First-principles data

GGA-PBEsol gives BrF4I3Rb4 [Amm2] a m_e* of 0.77 m₀. BEEF-vdW gives Cd replacing Ir (Cd_Ir) in IrO2 [Pa-3] (1 out of 16) (remark: doubtful: it includes the strain energy of another functional's geometry) an energy of substitution of 0.11 eV. GGA-PBEsol predicts that Cd replacing Ga (Cd_Ga) (site 2 of 3) in Au3Ba2Ga4Ge [C222] (1 out of 12) has an energy of substitution of 0.37 eV. SevenNet-l3i5+D3(BJ) (machine-learned potential) predicts that As3Ga2In3PSb [Cm] has an atomic volume of 26.8 Å3/atom. r²SCAN gives Co2RuTa [I4/mmm] an atomic volume of 12.7 Å3/atom. HSE predicts that RbFeS2O8 [P-3] (remark: not the ground state) has a theoretical width of the largest electronic gap close to E_F of 3.522 eV, a theoretical energy of the lowest unoccupied state relative to the highest occupied state of 3.522 eV and a largest atomic spin magnetic moment of 4.297 μ_B. r²SCAN predicts that Ba2InGa3O8 [R-3m] has a m_e* of 0.30 m₀. r2SCAN+rVV10 gives Pb replacing Tl (Pb_Tl) (next to 3 S) in ClSTl3 [C2/m] (1 out of 18) an energy of substitution of 0.26 eV. HSE gives Cs2Pt3Te4 [Fmmm] a m_e* of 0.58 m₀. PET-OMat-S (machine-learned potential) gives Hf3Se2 [I4/mmm] (remark: doubtful: it includes the strain energy of another functional's geometry) an E_form of -0.89 eV/atom. GGA-PBEsol gives Zn replacing Au (Zn_Au) in AlAu2Hf [Fm-3m] (1 out of 16) (remark: doubtful) an energy of substitution of 0.91 eV. r²SCAN predicts that Mg substituting for In in BaAuIn2Ge [I4mm] (1 in 10) (remark: doubtful) has an energy of substitution of -0.17 eV. MS1 predicts that Nb substituting for Cr in CrO2F2 [P21/c] (1 in 8) (remark: doubtful: it includes the strain energy of another functional's geometry) has an energy of substitution of -2.54 eV. GGA-PBEsol predicts that neutral antisite Hf on the Mn sublattice (Hf_Mn) in HfIn2MnO6 [R3] (40-atom supercell, elemental reference states) has a formation enthalpy of -3.53 eV. GGA-PBEsol gives CoGe4La2Pt [Amm2] a unit cell dimension a of 4.307 Å, a lattice constant b of 4.298 Å, a c-axis length of 16.96 Å, a calculated density of 8.701 g/cc, an average nearest-neighbor distance ⟨d_NN⟩ of 2.581 Å and a shortest interatomic contact of 2.297 Å. HSE03 gives orthorhombic La2CoO4 [Cmce] a largest atomic spin magnetic moment of 2.617 μ_B. As measured, it has an ordered moment of 2.9 μB (for Co). GGA-PBEsol gives IrNb2Pd [P4/mmm] (remark: without LO-TO splitting) an ω_max(Γ) of 231 1/cm. HSE predicts that a neutral W-site vacancy (V_W) in Pt6WZn [P4/mmm] (32-atom supercell, elemental reference states) (remark: doubtful: it includes the strain energy of another functional's geometry) has a formation enthalpy of 1.15 eV. HISS gives a K3O4V(1 0 0) slab [I-42m] (5.6 Å slab) a theoretical bandgap of 4.54 eV. DFT-LDA predicts that I replacing Se (I_Se) in S4Se3SiY8 [R-3m] (1 out of 6) has an electronic DOS in a window of about ±0.4 eV centered on the Fermi energy of 0.377 states/eV per atom. DFT-LDA gives BiGa4Sb3 [P-43m] an E_form of -0.08 eV/atom. MS1 predicts that neutral antisite Ta on the Ru sublattice (Ta_Ru) in Al3RuTa2 [P63/mmc] (36-atom supercell, elemental reference states) (remark: doubtful: it includes the strain energy of another functional's geometry) has a formation enthalpy of 2.24 eV. HSE predicts that a Pd7Rh2(10-10) slab [P-31m] (4.1 Å slab) (remark: doubtful: it includes the strain energy of another functional's geometry) has a specific surface energy of 1.71 J m⁻². GGA-PBEsol predicts that an AgBiSn(10-11) slab [R-3m] (11.5 Å slab) has an electronic DOS in a window of about ±0.2 eV centered on the Fermi energy of 0.405 states/eV per atom. HISS gives Cd5S4Se [R-3m] a theoretical width of the largest electronic gap close to E_F of 1.085 eV and a theoretical energy of the lowest unoccupied state relative to the highest occupied state of 1.085 eV. r2SCAN+D3(BJ) gives I6InRu [C2] a theoretical bandgap of 0.00 eV. MACE-MPA-0 (machine-learned potential) gives neutral antisite Hg on the Zn sublattice (Hg_Zn) (site 2 of 2) in Cd2HgS5Zn2 [Cm] (30-atom supercell, elemental reference states) a formation enthalpy of 1.37 eV. DFT-LDA gives a C2CaCoFe(1 0 0) slab [I-4m2] (10.2 Å slab) a WF of 4.15 eV. rev-vdW-DF2 predicts that a Mo2V9(1 1 0) slab [C2/m] (7.9 Å slab) has an electronic DOS in a window of about ±0.2 eV centered on the Fermi energy of 1.314 states/eV per atom. r²SCAN gives a neutral Pt-site vacancy (V_Pt) in MgPt2W [P4/mmm] (supercell of 32 atoms) an electronic DOS in a window of about ±0.4 eV centered on the Fermi energy of 0.453 states/eV per atom. DFT-LDA predicts that an Ag2As2Si(1 1 0) slab [I-42d] (12.0 Å slab) has a VBM depth below vacuum of 5.24 eV. r²SCAN gives a neutral P-site vacancy (V_P) in Al2Cs2O9P2 [P-1] (45-atom supercell, elemental reference states) a formation enthalpy of 12.77 eV.